Simulation summary

crystal	symmetry	theory	result
KBa2O6At	R-3	DFT-HSE06	elastic tensor component C44 8.97 GPa
tetragonal YCuRh2C	P4/mmm	PET-OMat-S (machine-learned potential)	elastic tensor component C44 15.01 GPa; ν_VRH 0.417; longitudinal wave speed cL in a polycrystal 4.896 km/s; transverse sound velocity vt of the polycrystalline aggregate 1.848 km/s; ΘD (elastic) 256.6 K
tetragonal In2BC2	I4/mmm	PET-OMat-S (machine-learned potential)	elastic tensor component C44 34.75 GPa; ν_VRH 0.269; longitudinal wave speed cL in a polycrystal 4.946 km/s; transverse sound velocity vt of the polycrystalline aggregate 2.779 km/s; ΘD (elastic) 383.0 K
tetragonal BaPt2As	I-42d	HISS	elastic tensor component C44 10.54 GPa; ν_VRH 0.384; longitudinal wave speed cL in a polycrystal 3.487 km/s; transverse sound velocity vt of the polycrystalline aggregate 1.516 km/s; ΘD (elastic) 168.7 K
tetragonal LiAu5Al	P4/mmm	PET-OMat-S (machine-learned potential)	elastic tensor component C44 45.07 GPa; ν_VRH 0.399; longitudinal wave speed cL in a polycrystal 3.082 km/s; transverse sound velocity vt of the polycrystalline aggregate 1.265 km/s; ΘD (elastic) 163.5 K
Mo3SSe5	P3m1	rVV10	elastic tensor component C44 11.67 GPa; ν_VRH 0.259
NaAlTe2	P-4m2	DFT-PBEsol	elastic tensor component C44 0.05 GPa
tetragonal lithium aluminum diselenide	P-4m2	PET-MAD-S 1.6 (machine-learned potential)	elastic tensor component C44 22.87 GPa; ν_VRH 0.277; longitudinal wave speed cL in a polycrystal 4.504 km/s; transverse sound velocity vt of the polycrystalline aggregate 2.501 km/s; ΘD (elastic) 291.9 K
tetragonal W2Al	I4/mcm	PET-MAD-S 1.6 (machine-learned potential)	elastic tensor component C44 150.2 GPa; ν_VRH 0.264; longitudinal wave speed cL in a polycrystal 5.243 km/s; transverse sound velocity vt of the polycrystalline aggregate 2.970 km/s; ΘD (elastic) 396.3 K
rhombohedral ScTiN2	R-3m	PET-MAD-S 1.6 (machine-learned potential)	elastic tensor component C44 181.2 GPa; ν_VRH 0.205; longitudinal wave speed cL in a polycrystal 9.729 km/s; transverse sound velocity vt of the polycrystalline aggregate 5.926 km/s; ΘD (elastic) 894.2 K
AgCuZnTiSe4	I-4	PET-OMat-S (machine-learned potential)	elastic tensor component C44 16.88 GPa; ν_VRH 0.387; longitudinal wave speed cL in a polycrystal 3.799 km/s; transverse sound velocity vt of the polycrystalline aggregate 1.629 km/s; ΘD (elastic) 189.9 K
CdHg4S3Te2	R3m	PET-MAD-S 1.6 (machine-learned potential)	elastic tensor component C44 10.83 GPa; ν_VRH 0.360; longitudinal wave speed cL in a polycrystal 2.997 km/s; transverse sound velocity vt of the polycrystalline aggregate 1.402 km/s; ΘD (elastic) 151.9 K
hexagonal YHfPt4Ge2	P-6m2	PET-OMat-S (machine-learned potential)	elastic tensor component C44 59.15 GPa; ν_VRH 0.350; longitudinal wave speed cL in a polycrystal 4.066 km/s; transverse sound velocity vt of the polycrystalline aggregate 1.955 km/s; ΘD (elastic) 248.7 K
trigonal MoTi5C4Si2	P3m1	SevenNet-l3i5 (machine-learned potential)	elastic tensor component C44 113.2 GPa; ν_VRH 0.287; longitudinal wave speed cL in a polycrystal 8.209 km/s; transverse sound velocity vt of the polycrystalline aggregate 4.489 km/s; ΘD (elastic) 649.7 K
Rb2SrIn	P4/mmm	PET-OMat-S (machine-learned potential)	elastic tensor component C44 6.53 GPa; ν_VRH 0.258; longitudinal wave speed cL in a polycrystal 2.145 km/s; transverse sound velocity vt of the polycrystalline aggregate 1.226 km/s; ΘD (elastic) 105.8 K
tetragonal CdSn4S5	I4	DFT-PBEsol	elastic tensor component C44 13.20 GPa; ν_VRH 0.310; longitudinal wave speed cL in a polycrystal 4.053 km/s; transverse sound velocity vt of the polycrystalline aggregate 2.126 km/s; ΘD (elastic) 248.8 K